Computed values

Calculations on interstitial As in 4H-SiC (P63mc) (4H polytype, charge +5) with HSE06 (remark: from a small supercell, whose images affect the defect strongly) yield a minimum arsenic–carbon separation r_min of 1.90 Å, an As–C stretching force constant for the nearest C atom of 14.1 eV/Å², an As–C distance (2nd to 4th nearest C atoms) of 1.91 Å and a k_stretch(As–C) for the 2nd–4th closest C atoms to As of 12.4 eV/Å².